Formula & System & Functional & Remark & Result \\
\hline
(101) surface of α-cristobalite SiO$_2$ with 4.9 Q³ silanols/nm² & band of the O-H stretch of weakly hydrogen-bonded OH bonded to Si (3 modes per cell) at the reacting site after the step O-SiMe3* + WF6 → O-WF5* + SiMe3F (earlier: SiMe3(NMe2) binds at O-H and loses NMe2 as HNMe2), A$_{cell}$ = 1.6 nm² & r²SCAN+rVV10 & the product may have lower forms & average length of the stretching bonds 0.965 Å; Cartesian force constant of the bonded pair projected onto the bond axis 48.4 eV/Å²; hydrogen-bond H···acceptor distance (F or O acceptor) 2.45 Å \\
otherwise H-covered Si(110) & band of the Si-H stretch of SiH bonded to three Si (2 modes per cell) at the reacting site after the step Br* + H* → HBr(g) (at two bonded surface atoms (Ge-Br and Ge-H)), 1.3 nm² cell & rev-vdW-DF2 & the product may have lower forms & average length of the stretching bonds 1.509 Å \\
β-Si3N4(0001) with 6.0 NH2 and 6.0 NH per nm² & band of the antisymmetric Si-Cl stretch of Cl bonded to Si (mixed with the symmetric Si-N stretch of NH bonded to two Si; 2 modes per cell) at the reacting site after the step N-H* + SiCl4 → N-SiCl3* + HCl, 1.5 nm² cell & r²SCAN+rVV10 & the product may have lower forms & average length of the stretching bonds 2.049 Å; Cartesian force constant of the bonded pair projected onto the bond axis 13.8 eV/Å² \\